Calculated properties

- α-cristobalite SiO2(101) with 4.9 single silanols per nm², band of the torsion of OH bonded to Si (mixed with the bend of OH bonded to Hf; one mode per cell) at the reacting site after the step O-Hf(C5H5)2Cl* + H2O → O-Hf(C5H5)2(OH)* + HCl (earlier: HfCp2Cl2 binds at O-H and loses Cl as HCl), 1.6 nm² cell: rev-vdW-DF2 (remark: not checked against measurements; the product may have lower forms) infrared intensity per cell for polarization perpendicular to the surface 0.1 km/mol